Computed values

Formula  Symmetry  System  Method  Remark  Result
In-Ga-O in the amorphous phase (In:Ga at. ratio 2:1)  -  O atom (bonded to 3 In and 1 Ga at 2.01 to 2.37 Å), defect-free, quenched sample 4  r²SCAN with semicore states  such values missed their lab check; a learned potential made the glass  nuclear quadrupole coupling constant C_Q of ¹⁷O 2.00 MHz
hydroxylated cubic bixbyite In₂O₃(111) with 3.4 bridging OH groups per nm²  -  reaction O-InMe(dmp)* + H2O → O-In(OH)(dmp)* + CH4 (co-reactant's ligand exchange; following O-H* + InMe2(dmp) → O-InMe(dmp)* + CH4; the grafted In is bonded to one O and one OH of the surface; dmp = 3-dimethylaminopropyl), 1.78 nm² cell  r²SCAN+rVV10  -  In-O bond length of the newly formed bond in the product 2.06 angstrom; H-O bond length of the newly formed bond in the product 0.96 angstrom
near-interface O vacancy with incorporated H in the HfO₂/Si(001) stack  -  2.7 Å into the amorphous HfO2 from interface 1, the upper (001) face of Si against HfO2  DFT (r2SCAN)  one site in one model; a nearby site is lower; a lower state of another sort isn't counted; a lower structure may be missing; the passivant doesn't stay bonded at the defect; includes a wider rearrangement of the stack; its depth differs with its charge; not checked against measurements  binding energy of H relative to an interstitial H 6.9 Å into the amorphous HfO₂, E_F at the valence-band maximum of Si (positive = bound) -0.15 eV
H_i close to the Ge(001)–SiO₂ boundary  -  2.4 Å into the amorphous SiO2 from interface 2, bonded to 1 O at charge +1, bonded to 1 H at charge -1, Fermi level at the VBM of Ge, against H2 molecules  DFT (r2SCAN)  one site in one model; its depth differs with its charge; not checked against measurements  E_form(q = +1) 0.12 eV
solid C6H18Cl2NSbSi2 (SMILES C[Si](C)(C)[N]([Sb]([Cl])[Cl])[Si](C)(C)C)  -  molecular crystal, space group P32, 9 formula units per primitive cell  r²SCAN-D4//rev-vdW-DF2  the same calculation in rev-vdW-DF2 missed its lab check on differences between like compounds  static sublimation energy without vibrational contributions 93.9 kJ/mol; enthalpy of sublimation at 298 K, estimated as the static sublimation energy minus 2RT 88.9 kJ/mol; D4 dispersion correction to the static sublimation energy 59.1 kJ/mol
quartz (SiO₂)  P3₂21, No. 154  complex formed by interstitial copper and aluminum on the silicon site, charge 0, atom: Cu with 4 O at 1.96 to 2.45 Å, part of the defect  DFT (r2SCAN)  -  ground-state partial charge on copper from Bader analysis 0.70 e
hydrogen-free silicon oxycarbide glass with 9 atomic percent carbon (simulated as Si₄₂C₁₀O₆₄)  -  reaction Si-C + H2S → Si-SH + H-C of one molecule with one Si-C bond, at one 1.88 Å bond picked as typical, with the attacked Si bonded to 2 O and 2 C, and the leaving C to 4 Si at angles of 87°, 109° and 139° to the bond  PBE0-D3(BJ) on r²SCAN+rVV10 geometries  barely checked against measurements; the glass is a bond-switching model; probably about 0.2 eV too low, to judge by coupled cluster on molecules  transition-state energy relative to the gas-phase molecule and pristine glass 1.90 eV; activation energy relative to the molecule's lowest-energy state next to the bond 2.40 eV
Ru₂Al₃  I4/mmm, No. 139  vacancy-assisted palladium migration, on Ru's site, paired with a vacancy of Ru  DFT (r2SCAN)  not checked against measurements; an upper bound; activation energies built on it missed their lab check  E_m in the (001) plane 3.37 eV; upper bound on the migration barrier for three-dimensional diffusion 6.82 eV; maximum saddle-point energy of the dopant-moving jumps, with the lowest dopant–vacancy pair as zero 2.60 eV
adsorbate-free Ni(111) surface  -  ordered monolayer of the carboxylic acid C13H23F3O2 (R-COOH → RCOO* + ½ H2, R = 12,12,12-trifluorododecyl), 4.81 molecules per nm², 1 per cell  rev-vdW-DF2  this kind of calculation missed its lab check  monolayer thickness (top atom of the uncoated surface to top atom of the molecules, excluding H) 16.8 angstrom
AlCl4 adsorbed on Al-terminated NiAl(100)  -  -  r²SCAN+rVV10//rev-vdW-DF2  the same calculation in rev-vdW-DF2 missed its lab check; some starts fell apart, so it may be short-lived  formation energy E_f with respect to solid aluminum and gaseous HCl and H₂ -7.77 eV
Cl on O's site in amorphous InGaZnO4  -  at an O site originally bonded to Ga at 1.83 Å, Zn at 1.93 Å, Zn at 1.96 Å  DFT (r2SCAN)  a learned potential made the glass; not checked against measurements; one site in one model; includes a lasting rearrangement of the glass  O-vacancy filling reaction energy vs. ½Cl₂ (q_empty = 0, q_filled = +1, E_F at CBM, favorable below zero) -3.62 eV; O-vacancy filling reaction energy vs. ½Cl₂ (q_empty = +2, q_filled = +1, E_F at CBM, favorable below zero) -2.66 eV
amorphous Al₂O₃/amorphous InGa₃Zn₂O₈ heterostructure  -  O atom (bonded to 2 Ga at 1.84 to 1.93 Å and 1 In at 2.16 Å; 1.5 Å from the defect's centre; 6.6 Å into the amorphous InGa3Zn2O8 from the interface) at an O vacancy (charge +2; 6.5 Å into the amorphous InGa3Zn2O8 from the interface) in a stack  HSE06 ΔSCF  atoms' shifts narrowly missed their lab check; one small model of the interface; includes a wider rearrangement of the stack; atoms move off their sites  O 1s core-electron binding energy shift (ΔCEBE), zeroed at the interior average of the amorphous InGa₃Zn₂O₈ film without the defect 1.09 eV
a 3-atom Re cluster on monolayer MoTe2  -  lowest form found, unreacted with the surface  DFT-PBEsol  the same calculation in r2SCAN+rVV10 missed its lab check; an atom lies within the surface; includes the cost of raising sunken adatoms to the surface; rests on an intact structure that is metastable against reacting with the surface; a cluster changed between flat and heaped in this method; the flat form isn't level  energy gain per atom on clustering of isolated adatoms (positive if clustering is favourable) -0.83 eV; adatom detachment energy (one atom, final state an isolated adatom) 0.82 eV
BaF₂ (bulk)  Fm-3m  etch reaction BaF2(s) + CH3OH(g) → BaF(OCH3)(g) + HF(g)  ωB97M-V//r²SCAN+rVV10  only r2SCAN+rVV10 has a lab check's verdict  overall reaction energy per atom removed 4.89 eV
surface reaction Ir(C₂H₄)₂_ads → Ir(C₂H₄)_ads + C₂H₄_ads over Ir(100)  -  -  harmonic transition-state theory on RPBE//rev-vdW-DF2  -  log10 k_b (s⁻¹ per site, unit coverages) at 300 °C 7.5
bare Co(0001)  -  surface Co atom (bonded to H and 9 Co; level with the adsorbate-free surface's top heavy atom; one of 4 alike) beside the adsorbed product of the step H2 → H* + H* (H2 dissociates at a bond to H), coverage 1.19 per nm²  r²SCAN ΔSCF on r²SCAN+rVV10 geometries  the product may have lower forms; about the mean of a spin-split line  Co 2p3/2 chemical shift referenced to the substrate's own Co 2p3/2 line -0.07 eV; initial-state part of BE(Co 2p3/2) − BE(substrate Co 2p3/2) -0.10 eV; relaxation contribution to the Co 2p3/2 chemical shift with respect to the substrate peak 0.03 eV